Simulation summary

TcAcBaN4 (P21/m) by r²SCAN => mean Bader charge (Ba) 1.53 e, mean Bader charge (Ac) 2.11 e, mean Bader charge (Tc) 1.87 e, mean Bader charge (N) -1.38 e